Computed values

We ran r²SCAN on AuNdAs2 (Pnma) and found that its volume-normalized absorption cross section of a small nanosphere in water (400–700 nm) is 10 μm²/μm³ and its volume-normalized absorption cross section of a small nanosphere in water (700–1350 nm) is 3.4 μm²/μm³. When Ni4TaP2 (P42/mnm) is calculated with r²SCAN, the volume-normalized absorption cross section of a small nanosphere in water (400–700 nm) is 15 μm²/μm³ and the volume-normalized absorption cross section of a small nanosphere in water (700–1350 nm) is 6.1 μm²/μm³.